[SCAN+rVV10] Sc₆BSe₅ (C2/m), Br-for-Se substitution (Br_{Se}) (site 3 of 3), 1 in 15 (remark: doubtful: it includes the strain energy of another functional's geometry): substitution energy = 1.09 eV
[HSE06+D3(BJ)] Sb₂Se₂Te (R3m), P-for-Sb substitution (P_{Sb}) (next to 3 Se and 3 Te), 1 in 14 (remark: doubtful: it includes the strain energy of another functional's geometry): substitution energy = 0.90 eV
[DFT (r2SCAN)] K2NiF4-type dicalcium silicate, Pt-for-Ca substitution (Pt_{Ca}), 1 in 10: substitution energy = 8.85 eV
[mBEEF] Cd₆S₄SeTe (P1), In-for-Cd substitution (In_{Cd}) (next to 2 S, 1 Se and 1 Te), 1 in 12 (remark: doubtful: it includes the strain energy of another functional's geometry): substitution energy = 1.03 eV
[DFT (PBEsol)] YNi4Zn8 (C2/m), Pt substituting for Ni, 1 in 8: substitution energy = -0.70 eV
[rVV10] 1T-palladium diselenide, Pt-for-Pd substitution (Pt_{Pd}), 1 in 9: substitution energy = -0.26 eV
[hybrid DFT (HSE06)] NaAg2BiBr6 (R3), Zn substituting for Na, 1 in 4: substitution energy = 3.18 eV
[DFT-LDA] CaAuZn₃ (C2/c), Cd-for-Au substitution (Cd_{Au}), 1 in 6 (remark: doubtful: it includes the strain energy of another functional's geometry): substitution energy = 1.03 eV
[PET-OMat-S (machine-learned potential)] hafnium germanate (C2/c), In-for-Hf substitution (In_{Hf}), 1 in 4: substitution energy = 8.06 eV
[DFT (PBEsol)] La₂PdAu₃Ge₄ (C222), Cu-for-Au substitution (Cu_{Au}) (4-fold site), 1 in 9: substitution energy = 0.25 eV
[DFT (PBEsol)] rock-salt GaN (Fm-3m), Hf substituting for Ga, 1 in 27: substitution energy = -3.03 eV
[SevenNet-l3i5 (machine-learned potential)] NpSn3 (P4/mmm), Ca substituting for Np, 1 in 8: substitution energy = -0.75 eV